r²SCAN+rVV10 predicts that Cd2Si2As3P in C2 has a density of 4.85 g/cm³, an energy above competing phases of 3 meV/atom and a cohesive energy of 3.34 eV/atom.
r²SCAN gives ZrTaOs in Imma a density of 13.90 g/cm³, an energy above competing phases of 12 meV/atom, a cohesive energy of 7.71 eV/atom and a states at Fermi level of 0.73 per eV per atom.
r²SCAN+rVV10 gives alpha-Zr2N2S a density of 5.56 g/cm³, an energy above competing phases of 11 meV/atom and a cohesive energy of 6.95 eV/atom.
r²SCAN predicts that YPdAu2 in Pmmn has a density of 13.00 g/cm³, an energy above competing phases of 3 meV/atom, a cohesive energy of 4.58 eV/atom and a states at Fermi level of 0.34 per eV per atom.
r²SCAN+rVV10 gives Sm2Mo2C3 in C2/m a density of 8.11 g/cm³, an energy above competing phases of 14 meV/atom and a states at Fermi level of 0.43 per eV per atom.
r²SCAN gives CaY5Ag6 in Cmmm a density of 6.55 g/cm³, an energy above competing phases of 4 meV/atom, a cohesive energy of 3.65 eV/atom and a states at Fermi level of 0.60 per eV per atom.
r²SCAN predicts that Ta6Fe7 in R-3m has a density of 13.21 g/cm³, an energy above competing phases of -4 meV/atom, a cohesive energy of 6.28 eV/atom and a states at Fermi level of 0.78 per eV per atom.
B3LYP predicts that La7YAg8O16 in R-3m has a density of 5.74 g/cm³ and an energy above competing phases of 8 meV/atom.
r²SCAN+rVV10 predicts that MgZnSe2 in P-4m2 has a density of 4.25 g/cm³, an energy above competing phases of 30 meV/atom and a cohesive energy of 3.35 eV/atom.
r²SCAN+rVV10 predicts that CrTi3S8 in R-3m has a density of 3.23 g/cm³, an energy above competing phases of 56 meV/atom, a cohesive energy of 4.90 eV/atom and a states at Fermi level of 0.32 per eV per atom.
r²SCAN predicts that ScZr3N in Pm-3m has a density of 5.80 g/cm³, an energy above competing phases of 105 meV/atom, a cohesive energy of 5.95 eV/atom and a states at Fermi level of 0.89 per eV per atom.
r²SCAN+rVV10 predicts that CaAs2O6 in P-31m has a density of 4.64 g/cm³, an energy above competing phases of -84 meV/atom and a cohesive energy of 4.82 eV/atom.
revTPSS gives Pt3Si in C2/m a density of 17.53 g/cm³ and a states at Fermi level of 0.17 per eV per atom. Measurements on it find a density of 17.56 g/cm³ (α, low-temperature, GePt3 type).
r²SCAN+rVV10 gives CH3ON5 in Cc a density of 1.81 g/cm³, an energy above competing phases of 417 meV/atom and a cohesive energy of 4.15 eV/atom.
r²SCAN+U gives CaNiP2O7 in P-1 a density of 3.64 g/cm³ and an energy above competing phases of 5 meV/atom.
r²SCAN+rVV10 predicts that Bi2MgTiO6 in R3 has a density of 7.85 g/cm³, an energy above competing phases of 6 meV/atom and a cohesive energy of 5.21 eV/atom.